First-principles data

m-hafnium(IV) oxide, (Al$_{\mathrm{Hf}}$–Ta$_{\mathrm{Hf}}$) defect complex, charge -1, spin 1/2, about C1 symmetry, nucleus: Hf with 7 O at 2.05 to 2.29 Å, 3.24 Å from the atom with the most spin
functional: DD-PBE0 on HSE06 geometries
Voronoi atomic spin population ρ: 0.038 electrons

4H-carborundum (space group P6$_{3}$mc), defect pair of C-site F and Si-site vanadium, 4H polytype, charge +3, spin 1/2, on the quasi-cubic site of C and the quasi-cubic site of Si, about C1 symmetry, nucleus: Si with 4 C at 1.85 to 1.95 Å and 1 V at 2.58 Å, 2.58 Å from the atom with the most spin
functional: r2SCAN on HSE06 geometries
Voronoi atomic spin population ρ: 0.009 electrons